Calculations on Ni9PtFe2 (P4/mmm) (+3% biaxial strain parallel to (001)) with EAM (force field) yield a cell volume per atom of 11 Å³/atom.